Simulation summary

ωB97M-V//PBE0-D3(BJ) run on gas-phase reaction P(SMe)3 → P(SMe)2 + SMe (remark: not checked against measurements) finished: BDE at 298 K = 257.0 kJ mol⁻¹, G(products) − G(reactants) at 298 K and 1 bar = 204 kJ mol⁻¹, G(products) − G(reactants) at 500 K and 1 bar = 168 kJ mol⁻¹, G(products) − G(reactants) at 700 K and 1 bar = 132 kJ mol⁻¹
ωB97M(2)//PBE0-D3(BJ) run on gas-phase reaction TiF4 → TiF3 + F finished: BDE at 298 K = 553.0 kJ mol⁻¹
PBE0-D3(BJ) run on gas-phase reaction ZrF2Cl2 → ZrFCl2 + F (remark: not checked against measurements) finished: BDE at 298 K = 624.5 kJ mol⁻¹, entropy of reaction at 298 K and 1 bar = 141 J/(mol K)
CCSD(T)//PBE0-D3(BJ) run on gas-phase reaction V(NtBu)Cl3 → V(NtBu)Cl2 + Cl finished: BDE at 298 K = 342.7 kJ mol⁻¹
PBE0-D3(BJ) run on gas-phase reaction GeMe3(OiPr) → GeMe2(OiPr) + Me finished: BDE at 298 K = 324.2 kJ mol⁻¹, entropy of reaction at 298 K and 1 bar = 165 J/(mol K)
r2SCAN-D4//PBE0-D3(BJ) run on gas-phase reaction SbMe2(vinyl) → SbMe2 + vinyl (remark: not checked against measurements) finished: BDE at 298 K = 258.7 kJ mol⁻¹
ωB97M-V//PBE0-D3(BJ) in PySCF run on gas-phase reaction PdBr2 → PdBr + Br (remark: not checked against measurements; unsure, as CCSD(T) disagrees; a ground state's spin is unsure) finished: BDE at 298 K = 155.5 kJ mol⁻¹
ωB97M(2)//PBE0-D3(BJ) run on gas-phase reaction Co(CO)2(NO)(py) → Co(CO)2(NO) + pyridine, py: pyridine (remark: this method missed its lab check) finished: BDE at 298 K = 144.7 kJ mol⁻¹
PBE0-D3(BJ) run on the gas-phase reaction PH2 → PH + H finished: BDE at 298 K = 315.6 kJ mol⁻¹, entropy of reaction at 298 K and 1 bar = 98 J/(mol K)
ωB97M(2)//PBE0-D3(BJ) run on gas-phase reaction CoI3 → CoI2 + I (remark: a ground state's spin is unsure; spin-orbit coupling is treated only roughly; the program warned about an electronic state) finished: BDE at 298 K = 76.0 kJ mol⁻¹
ωB97M(2)//PBE0-D3(BJ) run on gas-phase reaction Cu(OAc)2 → Cu(OAc) + OAc (remark: not checked against measurements) finished: BDE at 298 K = 338.3 kJ mol⁻¹
ωB97M-V//PBE0-D3(BJ) run on gas-phase reaction TiCp(OEt)3 → TiCp(OEt)2 + OEt (remark: not checked against measurements; unsure, as CCSD(T) disagrees) finished: BDE at 298 K = 330.8 kJ mol⁻¹, G(products) − G(reactants) at 298 K and 1 bar = 268 kJ mol⁻¹, G(products) − G(reactants) at 500 K and 1 bar = 224 kJ mol⁻¹, G(products) − G(reactants) at 700 K and 1 bar = 181 kJ mol⁻¹
ωB97M-V//PBE0-D3(BJ) run on gas-phase reaction Hf(NMe2)4(NHMe2) → Hf(NMe2)4 + HNMe2 (remark: not checked against measurements) finished: BDE at 298 K = 63.0 kJ mol⁻¹, G(products) − G(reactants) at 298 K and 1 bar = 5 kJ mol⁻¹, G(products) − G(reactants) at 500 K and 1 bar = -34 kJ mol⁻¹, G(products) − G(reactants) at 700 K and 1 bar = -72 kJ mol⁻¹
PBE0-D3(BJ) run on gas-phase reaction AlFCl2 → AlFCl + Cl (remark: not checked against measurements) finished: BDE at 298 K = 470.5 kJ mol⁻¹, entropy of reaction at 298 K and 1 bar = 138 J/(mol K)
r2SCAN-D4//PBE0-D3(BJ) run on the gas-phase reaction Zn(NHMe)2 → Zn(NHMe) + NHMe (remark: not checked against measurements) finished: BDE at 298 K = 292.5 kJ mol⁻¹
ωB97M(2)//PBE0-D3(BJ) run on gas-phase reaction AsMe2(NHMe) → AsMe2 + NHMe (remark: not checked against measurements) finished: BDE at 298 K = 271.5 kJ mol⁻¹